In2Ga4PAs5 in Pmm2 (-3.6% uniaxial strain along [001]) was studied in PBEsol, where its ΔE vs. the undeformed cell equals 6.438 meV/atom and its longitudinal stress in uniaxial tension (+) or compression (−) equals -2.290 GPa. Within PET-OMAD-S (machine-learned potential), ZnZrF6 in R-3 (-1.6% uniaxial strain along [0001]) is found to have a ΔE vs. the undeformed cell of 0.557 meV/atom and a longitudinal stress in uniaxial tension (+) or compression (−) of -0.697 GPa. Hf2N2S in Immm (uniaxial strain ε = -1.2% along [010]) was studied in PBEsol, where its ΔE vs. the undeformed cell equals 1.833 meV/atom and its longitudinal stress in uniaxial tension (+) or compression (−) equals -2.867 GPa. K2Te in Fm-3m (+1.5% uniaxial strain along [001]) was studied in WC, where its ΔE vs. the undeformed cell equals 0.616 meV/atom and its longitudinal stress in uniaxial tension (+) or compression (−) equals 0.297 GPa. Within r²SCAN+D4, Cd3ZnS3Te in P3m1 (ε_biax = -3% in the (0001) plane) is found to have a ΔE vs. the undeformed cell of 13.64 meV/atom and an average in-plane stress (σxx + σyy)/2 (tensile > 0) of -2.871 GPa. CaF2 in Fm-3m (uniaxial strain ε = +1% along [110]) was studied in WC, where its ΔE vs. the undeformed cell equals 0.388 meV/atom and its longitudinal stress in uniaxial tension (+) or compression (−) equals 0.962 GPa. Within optB88-vdW, Cs2PdH4 in P42/mnm (uniaxial strain ε = +2.4% along [001]) is found to have a ΔE vs. the undeformed cell of 0.568 meV/atom and a longitudinal stress in uniaxial tension (+) or compression (−) of 0.319 GPa. MgBeGe2P4 in I-4 (ε_biax = -1.2% in the (001) plane) was studied in CHGNet 0.3.0+D3(BJ) (machine-learned potential), where its ΔE vs. the undeformed cell equals 0.274 meV/atom and its average in-plane stress (σxx + σyy)/2 (tensile > 0) equals -0.193 GPa. GaAlN2 in Pmmn (ε_biax = -3% in the (100) plane) was studied in vdW-DF-C09, where its ΔE vs. the undeformed cell equals 31.77 meV/atom and its average in-plane stress (σxx + σyy)/2 (tensile > 0) equals -19.57 GPa. Within MACE-MPA-0 (machine-learned potential), Pb2ZrTiO6 in Cm (ε_biax = -3% in the (010) plane) (remark: doubtful) is found to have a ΔE vs. the undeformed cell of 17.28 meV/atom and an average in-plane stress (σxx + σyy)/2 (tensile > 0) of -6.703 GPa. Sr2TeI2 in P-3m1 ((0001) in-plane biaxial strain of +2%, no out-of-plane cell relaxation) was studied in r²SCAN+rVV10, where its ΔE vs. the undeformed cell equals 4.527 meV/atom and its average in-plane stress (σxx + σyy)/2 (tensile > 0) equals 0.875 GPa. ScAl2N3 in P-6m2 (uniaxial strain ε = -1.5% along [1-100]) was studied in MACE-MPA-0 (machine-learned potential), where its ΔE vs. the undeformed cell equals 1.247 meV/atom and its longitudinal stress in uniaxial tension (+) or compression (−) equals -2.318 GPa. Cd3HgSb4As4 in R3m (ε_biax = +3% in the (0001) plane) was studied in CHGNet 0.3.0 (machine-learned potential) (remark: doubtful: it relaxed to a cell whose proportions differ from the given one's by over 8%), where its ΔE vs. the undeformed cell equals 2.003 meV/atom and its average in-plane stress (σxx + σyy)/2 (tensile > 0) equals 0.385 GPa. Within PBEsol, ScBiO3 in Cc (ε_biax = +1.5% in the (100) plane) is found to have a ΔE vs. the undeformed cell of 3.427 meV/atom and an average in-plane stress (σxx + σyy)/2 (tensile > 0) of 2.651 GPa. Within Stillinger-Weber (force field), CdZn3Se4 in R3m (ε_biax = +1.2% in the (11-20) plane) is found to have a ΔE vs. the undeformed cell of 2.416 meV/atom and an average in-plane stress (σxx + σyy)/2 (tensile > 0) of 1.346 GPa. half-Heusler YPdSb in F-43m (-3.6% biaxial strain in the (001) plane) was studied in MS1, where its ΔE vs. the undeformed cell equals 35.58 meV/atom and its average in-plane stress (σxx + σyy)/2 (tensile > 0) equals -7.021 GPa.